When a tin atom occupying an antimony lattice site (SnSb) (site 3 of 3) in Ga6PAs2Sb3 (space group P1) (sublattice concentration 1/6) is calculated with optB88-vdW (remark: doubtful: it includes the strain energy of another functional's geometry), the substitutional energy is 0.5 eV.

We ran HSE06 hybrid DFT on a cadmium atom occupying an antimony lattice site (CdSb) in TiPd5Sb (space group P4/mmm) (sublattice concentration 1/4) and found that its substitutional energy is 0.0 eV.

We ran r²SCAN+D3(BJ) on an iodine atom occupying a selenium lattice site (ISe) (site 1 of 3) in ZrSn4S7Se3 (space group P3m1) (sublattice concentration 1/9) (remark: doubtful) and found that its substitutional energy is 0.4 eV.

We ran HSE06 hybrid DFT on P substituting for O in spinel ZnGa2O4 (space group Fd-3m) (1 in 16) (remark: doubtful: it includes the strain energy of another functional's geometry) and found that its substitutional energy is 6.9 eV.

When Br substituting for S in Cu3VS3Se (space group R3m) (1 in 12) is calculated with DFT (PBEsol), the substitutional energy is 1.1 eV.

When Pt substituting for Ir (4-fold site) in Mg2Ir5AlB2 (space group P4/mbm) (1 in 20) is calculated with DFT (PBEsol), the substitutional energy is -0.1 eV.

We ran DFT (PBEsol) on an indium atom occupying a gallium lattice site (InGa) (site 3 of 4) in Ga3PSb2 (space group R3) (sublattice concentration 1/24) and found that its substitutional energy is 0.4 eV.

When a gold atom occupying a cobalt lattice site (AuCo) in Nb3Mo3CoAl (space group R3) (sublattice concentration 1/4) is calculated with rev-vdW-DF2 (remark: doubtful: it includes the strain energy of another functional's geometry), the substitutional energy is -0.2 eV.

When a cobalt atom occupying an iron lattice site (CoFe) in Fe4Pd5 (space group I4/mmm) (sublattice concentration 1/12) is calculated with r2SCAN meta-GGA (remark: doubtful: the result may have an error that comes from the set-up or the analysis), the substitutional energy is -0.2 eV.

When an iodine atom occupying a sulfur lattice site (IS) (site 1 of 3) in In2Ga2S3Te (space group P3m1) (sublattice concentration 1/12) is calculated with HSE06+D3(BJ) (remark: doubtful: it includes the strain energy of another functional's geometry), the substitutional energy is 1.5 eV.

When a silicon atom occupying an antimony lattice site (SiSb) in Au2Sb (space group P63/mmc) (sublattice concentration 1/8) is calculated with r2SCAN meta-GGA, the substitutional energy is 0.4 eV.

When a germanium atom occupying a gallium lattice site (GeGa) (site 3 of 4) in Ga4AlN2P3 (space group R3m) (sublattice concentration 1/12) is calculated with PET-OMat-S (machine-learned potential), the substitutional energy is 1.2 eV.

When Zr substituting for Pt in PtTe2 (space group P-3m1) (1 in 9) is calculated with PET-MAD-S 1.6 (machine-learned potential) (remark: doubtful: it relaxed to a cell whose proportions differ from the given one's by over 8%), the substitutional energy is -0.7 eV.

When a bismuth atom occupying a tin lattice site (BiSn) (site 1 of 3) in Ba2MgAg3Sn4 (space group C222) (sublattice concentration 1/12) is calculated with r2SCAN meta-GGA, the substitutional energy is 0.0 eV.

We ran r²SCAN+rVV10 on In substituting for Sn in SrLa2SnO6 (space group P21/c) (1 in 4) (remark: doubtful: it includes the strain energy of another functional's geometry) and found that its substitutional energy is 1.5 eV.

When Nb substituting for W in CaWO4 (space group I41/amd) (1 in 6) is calculated with DFT (PBEsol), the substitutional energy is 1.6 eV.

When a boron atom occupying a nitrogen lattice site (BN) in Hf3Zr3C4N2 (space group P-3m1) (sublattice concentration 1/6) is calculated with r2SCAN meta-GGA, the substitutional energy is 3.0 eV.

We ran DFT-LDA on an iron atom occupying a cobalt lattice site (FeCo) (site 1 of 2) in Co3NiSi8 (space group P4/mmm) (sublattice concentration 1/12) (remark: doubtful: it includes the strain energy of another functional's geometry) and found that its substitutional energy is 0.4 eV.

We ran r2SCAN meta-GGA on Sb substituting for Bi in BiBO3 (space group P21/c) (1 in 8) and found that its substitutional energy is 0.2 eV.

When a sulfur atom occupying a selenium lattice site (SSe) (site 1 of 3) in Ag3PSe4 (space group Pmn21) (sublattice concentration 1/16) is calculated with vdW-DF-cx (remark: doubtful: it includes the strain energy of another functional's geometry), the substitutional energy is -0.4 eV.

When an arsenic atom occupying a copper lattice site (AsCu) in chalcopyrite copper gallium telluride (sublattice concentration 1/8) is calculated with DFT (PBEsol), the substitutional energy is 1.9 eV.

We ran BEEF-vdW on W substituting for Cd in Ag2CdSiS4 (space group Pmn21) (1 in 4) (remark: doubtful: it includes the strain energy of another functional's geometry) and found that its substitutional energy is 4.1 eV.

We ran DFT-LDA on Se substituting for P in CdGePAs (space group Cc) (1 in 8) (remark: doubtful: it includes the strain energy of another functional's geometry) and found that its substitutional energy is 0.3 eV.

We ran r²SCAN+D3(BJ)-ATM on Ga substituting for Mo in TaWMo2Se8 (space group Imm2) (1 in 4) and found that its substitutional energy is 3.8 eV.